DFT results

Formula, System, Functional, Remark, Minimum Ru-Ta distance between adsorbate Ru and surface Ta [Å], Minimum C-Ta distance between adsorbate C and surface Ta [Å], Minimum H-Ta distance between adsorbate H and surface Ta [Å], Largest Ru-C bond length change upon adsorption [Å], Largest C-H bond length change upon adsorption [Å], Largest Δd(C-C) on adsorption [Å]
"(2,4-dimethylpentadienyl)(ethylcyclopentadienyl)ruthenium adsorbed on bare θ-TaN(0001), ending in Ta", "undissociated, 1.12 molecules/nm²", r²SCAN+rVV10, "the program warned about an electronic state; partly dissociated, with a bond stretched by over 18%; the surface is metastable, as it has a lower form; at best metastable, as a reacted form is lower in r2SCAN+rVV10", 2.69, 2.21, 1.96, 0.949, 0.128, 0.076